Relaxed structures from a DFT study of Ga on Al's site next to Zn on Al's site in Al2O3 (R-3c)

They can include metastable forms, forms that only their symmetry keeps from distorting, and reference structures, such as a clean host or a free molecule. Many lattices were held, and may come from another functional. Learned potentials proposed many of the starting structures, and made any amorphous part.

A supercell with the defect (74 Al, 1 Ga, 114 O and 1 Zn atoms, charge -1), relaxed in r2SCAN:
190
Lattice="4.7596 10.9917 -4.3321 7.1393 -9.6178 -4.3321 -11.8989 -1.374 -4.3321" pbc="T T T"
Al 0.006 0 -11.072
Al -0.002 -2.748 -10.579
Al -2.378 1.371 -10.591
Al 2.385 1.382 -10.597
O -3.129 -2.863 -9.785
O 4.033 -1.26 -9.751
O -3.309 0.002 -9.759
O 1.468 0.017 -9.777
O 6.221 -0.002 -9.751
O -0.724 1.274 -9.757
O 4.038 1.268 -9.757
O -3.117 -5.389 -9.75
O -0.922 -4.129 -9.749
O 1.651 -2.86 -9.74
O -0.728 -1.258 -9.748
O -3.107 2.856 -9.749
O 1.652 2.86 -9.749
O -0.924 4.122 -9.748
O -3.112 5.378 -9.741
Al -4.77 -5.497 -8.904
Al 0.017 -5.512 -8.903
Al -2.405 -1.38 -8.9
Al 2.385 -1.352 -8.9
Al 7.14 -1.378 -8.908
Al -4.758 2.752 -8.907
Al 0.003 2.755 -8.905
Al 4.761 2.752 -8.91
Al -2.387 6.867 -8.906
Al -4.759 -8.243 -8.423
Al -2.399 -4.139 -8.436
Al 2.395 -4.133 -8.427
Al -4.778 0.011 -8.432
Al 0.007 0.021 -8.433
Al 4.772 0.007 -8.423
Al 9.519 0 -8.425
Al -2.38 4.123 -8.425
Al 2.381 4.117 -8.421
Al -4.76 8.245 -8.423
O -1.78 -2.637 -7.654
O -3.839 -9.615 -7.59
O -6.409 -8.355 -7.582
O -1.657 -8.357 -7.585
O -4.031 -6.762 -7.58
O 0.724 -6.809 -7.578
O -6.223 -5.503 -7.583
O -1.465 -5.498 -7.583
O 3.318 -5.509 -7.584
O 0.794 -4.378 -7.619
O -4.052 -4.244 -7.588
O 5.49 -4.232 -7.581
O -6.419 -2.637 -7.583
O 3.11 -2.641 -7.582
O 7.865 -2.64 -7.592
O -3.906 -1.363 -7.614
O 5.684 -1.378 -7.587
O 10.442 -1.373 -7.583
O 1.013 -1.246 -7.617
O -6.423 -0.106 -7.586
O -1.646 -0.074 -7.616
O 3.155 -0.089 -7.579
O 7.864 -0.109 -7.591
O -4.033 1.491 -7.586
O 0.735 1.507 -7.586
O 5.498 1.494 -7.587
O 10.25 1.486 -7.582
O -6.22 2.745 -7.587
O 3.305 2.748 -7.581
O 8.063 2.749 -7.584
O -1.458 2.755 -7.582
O -4.028 4.012 -7.59
O 0.727 4.016 -7.58
O 5.489 4.014 -7.579
O -6.412 5.607 -7.581
O -1.653 5.605 -7.579
O 3.094 5.588 -7.551
O -3.84 6.868 -7.578
O 0.913 6.862 -7.569
O -6.409 8.132 -7.581
O -1.653 8.129 -7.58
O -4.026 9.73 -7.586
Zn 0.011 -2.753 -6.917
Al -7.141 -6.872 -6.739
Al -2.376 -6.864 -6.735
Al 2.368 -6.869 -6.741
Al -4.767 -2.746 -6.75
Al 4.751 -2.746 -6.737
Al 9.514 -2.741 -6.742
Al -7.142 1.376 -6.739
Al -2.377 1.378 -6.743
Al 2.387 1.366 -6.742
Al 7.142 1.375 -6.744
Al -4.764 5.489 -6.738
Al -0.002 5.495 -6.735
Al 4.76 5.504 -6.742
Al -2.38 9.615 -6.738
Al 2.385 -9.618 -6.257
Al -4.763 -5.495 -6.258
Al 0 -5.468 -6.25
Al 4.758 -5.499 -6.258
Al -7.143 -1.375 -6.261
Al 7.128 -1.373 -6.267
Al -4.755 2.741 -6.265
Al 0.005 2.748 -6.259
Al -9.519 2.751 -6.258
Al 4.76 2.753 -6.261
Al -2.383 6.869 -6.258
Al 2.381 6.871 -6.254
Al 7.136 6.872 -6.256
Ga -2.348 -1.394 -6.197
Al 2.355 -1.387 -6.247
O 4.031 -9.731 -5.412
O 1.655 -8.139 -5.41
O 6.415 -8.132 -5.41
O -0.923 -6.874 -5.415
O 3.843 -6.874 -5.415
O -3.119 -5.617 -5.408
O 1.659 -5.618 -5.409
O 6.41 -5.609 -5.415
O -5.509 -4.019 -5.418
O 4.04 -4.019 -5.41
O -3.348 -2.809 -5.394
O -8.063 -2.744 -5.409
O 6.214 -2.749 -5.418
O -10.248 -1.483 -5.407
O -5.494 -1.487 -5.414
O 4.033 -1.485 -5.417
O -7.872 0.11 -5.416
O 1.663 0.129 -5.407
O 6.395 0.117 -5.434
O -3.138 0.166 -5.401
O -10.439 1.377 -5.417
O -5.686 1.369 -5.422
O -0.92 1.381 -5.411
O 3.843 1.384 -5.411
O -7.87 2.633 -5.419
O -3.106 2.648 -5.419
O 1.654 2.645 -5.415
O 6.41 2.643 -5.418
O -5.478 4.218 -5.445
O -0.727 4.233 -5.415
O 4.032 4.234 -5.41
O -3.297 5.494 -5.416
O 1.455 5.497 -5.407
O 6.218 5.496 -5.411
O -0.734 6.757 -5.416
O 4.03 6.757 -5.407
O 1.65 8.354 -5.413
O 6.413 8.355 -5.404
O 3.836 9.617 -5.406
O -0.744 -4.073 -5.338
O 1.532 -2.735 -5.336
O -0.703 -1.44 -5.317
Al 4.761 -8.245 -4.574
Al -2.374 -4.145 -4.552
Al 2.387 -4.124 -4.563
Al -9.523 0 -4.574
Al -4.773 0.001 -4.569
Al 4.754 -0.002 -4.58
Al -2.376 4.121 -4.572
Al 2.38 4.125 -4.573
Al 4.76 8.243 -4.569
Al 0.015 0.019 -4.548
Al 0.015 -2.753 -4.161
Al 2.38 -6.869 -4.094
Al -4.766 -2.759 -4.09
Al 4.755 -2.748 -4.091
Al -7.144 1.363 -4.091
Al -2.383 1.38 -4.084
Al 2.385 1.377 -4.094
Al -0.001 5.495 -4.091
Al 4.759 5.496 -4.092
O -4.027 -1.266 -3.254
O -6.217 -0.011 -3.253
O 3.113 -5.391 -3.246
O 0.931 -4.123 -3.233
O -1.653 -2.866 -3.24
O 3.132 -2.866 -3.217
O 0.732 -1.255 -3.223
O -1.464 0.022 -3.223
O 3.3 0.001 -3.247
O -4.035 1.264 -3.242
O 0.736 1.272 -3.244
O -1.643 2.86 -3.248
O 3.107 2.862 -3.248
O 0.92 4.123 -3.247
O 3.106 5.387 -3.248
Al -2.371 -1.379 -2.412
Al 2.376 -1.379 -2.408
Al 0.002 2.748 -2.404
Al 0.002 -0.007 -1.92
